Calculated properties

With r2SCAN molecular dynamics, we obtain for one impact of a neutral 6.8 eV Xe atom on Pt(111) without adsorbates (incident at 45° from the normal, on a line that passes 1.71 Å from Pt at the top and 0.47 Å from Pt at the top, slab at 0 K, depths below the host's highest atom, negative above it) (remark: one trajectory, not a mean) a projectile depth in the 112.7 fs snapshot of -2.02 Å, a projectile depth in the 134.2 fs snapshot of -1.91 Å, a projectile depth in the 188.1 fs snapshot of -2.31 Å, a projectile depth in the 238.8 fs snapshot of -3.05 Å, a projectile depth in the 289 fs snapshot of -3.80 Å and a projectile depth in the 339.5 fs snapshot of -4.56 Å.
With r2SCAN molecular dynamics, we obtain for one impact of a neutral 35 eV Ar atom on adsorbate-free buckled-dimer Si(100)-p(2×2) surface (incident along the normal, aimed at a point 0.1 Å from the highest Si atom, on a line that passes 0.10 Å from Si at the top and 1.82 Å from Si 1.4 Å below the top, slab at 0 K, depths below the host's highest atom, negative above it) (remark: one trajectory, not a mean) a projectile depth in the 1 fs snapshot of -3.77 Å, a projectile depth in the 6 fs snapshot of -3.12 Å, a projectile depth in the 11 fs snapshot of -2.47 Å, a projectile depth in the 16.2 fs snapshot of -1.82 Å, a projectile depth in the 22 fs snapshot of -1.19 Å and a projectile depth in the 42 fs snapshot of -0.58 Å.